At the HSE06 hybrid DFT level, Au₅NiP [#123] shows a heat of formation of 0.2 eV atom⁻¹.
According to HSE06+D3, SrSb₄O₆Br₂ [#139] has a calculated bandgap of 1.1 eV.
According to MVS, Cu4In3Bi [Pmm2] has a calculated bandgap of 0.0 eV.
According to DFT (PBEsol), FeCuSn [#63] has a net magnetization of 0.0 μB per atom.
At the r2SCAN meta-GGA level, In₄N₂PAs [#8] shows an average distance from the In site to the atoms in its nearest-neighbour shell of 2.307 Å.
At the HSE06@PBE level, CdHgZn₂Te₄ [#8] (-0.5% (001) biaxial strain) shows a calculated bandgap of 1.1 eV.
According to r2SCAN+D3(BJ), C₂Cl₄N₃As [#63] has a mass density of 2.347 g/cm^3, a ⟨dNN⟩ of 1.604 Å, a cell length a of 7.140 Å, a cell length b of 12.95 Å, a lattice parameter c of 8.653 Å and a mean distance between the arsenic site and the 2 closest atoms of 1.778 Å.
At the r2SCAN meta-GGA level, Sr₃Ga₂S₆ [#139] shows a density of states N(E) averaged over approximately EF ± 0.4 eV of 0.135 states/eV per atom.
According to r2SCAN meta-GGA, VPtAl [#194] (ISPIN = 1) has an atomic volume of 14 Å^3/atom.
According to PET-OMat-S (machine-learned potential), TiPtGe2 [Pmc21] (+3% uniaxial strain along [010]) (remark: doubtful: it relaxed to a cell whose proportions differ from the given one's by over 8%) has an atomic volume of 17 Å^3/atom.
At the DFT (PBEsol) level, scheelite-type samarium orthoarsenate (-0.8% (001) biaxial strain) shows a cell length a of 5.040 Å, a lattice parameter c of 11.38 Å, a mass density of 6.643 g/cm^3, a ⟨dNN⟩ of 1.819 Å, a minimum first-shell distance around O of 1.706 Å and a first-shell O bond distance (max.) of 1.706 Å.
According to DFT (PBEsol), Ca₄PdO₆ [#167] has a heat of formation of -2.4 eV atom⁻¹.
At the sX-LDA level, Na₂CN₂ (sodium carbodiimide) [#12] shows a calculated minimum direct energy gap of 4.193 eV.
At the PET-OMat-S (machine-learned potential) level, PdNi₃GeSi₃ [#146] shows a heat of formation of -0.3 eV atom⁻¹.
At the HSE06 hybrid DFT level, In₄Ga₃AlAs₈ [#115] (-1.5% uniaxial strain parallel to [110]) shows a calculated minimum direct energy gap of 0.846 eV, a strain energy per atom of 1.325 meV/atom and a σ (uniaxial, tension positive) of -1.043 GPa.
At the optB88-vdW level, Mo2S2SeTe [P21/m] (remark: doubtful: it includes the strain energy of another functional's geometry) shows a heat of formation of -0.7 eV atom⁻¹.
According to r2SCAN+SOC, Pb₂CdS₂Se [#12] (remark: doubtful: it includes the strain energy of another functional's geometry) has a ΔE vs. Imm2 order of -1.825 meV/atom.
At the evGW0@PBEsol level, Be2Zn3Se3Te2 [R3m] (at 1 GPa) shows a calculated bandgap of 2.1 eV.
At the DFT (PBEsol) level, Ir₂Ga₂Ge [#164] (remark: doubtful: it relaxed to a cell whose proportions differ from the given one's by over 8%) shows a density of states N(E) averaged over approximately EF ± 0.2 eV of 0.495 states/eV per atom.
According to DFT (PBEsol), Ba₂AlSbO₆ [#225] (cell parameters taken from Sr₂AlSbO₆) has a lowest optical phonon frequency at Γ (imaginary shown as negative) of 151.6 cm⁻¹, a mean high-frequency relative permittivity of 4.397, a mean long-wavelength refractive index of 2.097 and a birefringence Δn (ne − no) of 0.000.
According to DFT-LDA, CuNCO [#8] has a calculated bandgap of 2.3 eV.
At the DFT (PBEsol) level, MnPt₇ [#65] (remark: doubtful) shows an orbital moment m_orb of the most strongly magnetic element of 0.045 Bohr magnetons.
According to r2SCAN meta-GGA, MgZnNa₄Si₂Se₈ [#38] (at 3 GPa) has an atomic volume of 25 Å^3/atom.
At the BEEF-vdW level, Co8Pt3 [C2/m] (remark: doubtful: it includes the strain energy of another functional's geometry) shows a heat of formation of 0.0 eV atom⁻¹.
According to MACE-MPA-0 (machine-learned potential), CdSnZn₂Te₄ [#12] (remark: without LO-TO splitting) has an ω_max(Γ) of 125 cm⁻¹.
At the DFT (PBEsol) level, Co2TaSi2 [I4/mmm] (+2.4% biaxial strain in the (100) plane) shows an atomic volume of 13 Å^3/atom.
At the PBE0 level, Ag2Al2S3Te [C2] (+1.6% uniaxial strain along [001]) shows a calculated minimum direct energy gap of 3.319 eV.
According to GW (G0W0 from r2SCAN), BaLi₄Sb₂ [#166] (under +6.75% shear between [0001] and [112̄0]) has a calculated minimum direct energy gap of 1.907 eV and a median of the optical transition energies of 4.184 eV.
At the DFT-LDA level, SnTiSe4 [P-42c] shows a R at 589 nm of 38.34 %, a real part of the complex refractive index at 589 nm of 3.618, a k (589 nm) of 1.465, a real part of the complex refractive index at 193 nm of 1.624 and a k (193 nm) of 1.349.
According to DFT (PBEsol), ScRhPtSn [#119] has a heat of formation of -0.9 eV atom⁻¹.
According to GFN1-xTB (tight binding), Ge₂C₃ [#12] has an atomic volume of 11 Å^3/atom.
At the PET-OMat-S (machine-learned potential) level, SrPt2Zn3 [Cmcm] shows an atomic volume of 20 Å^3/atom.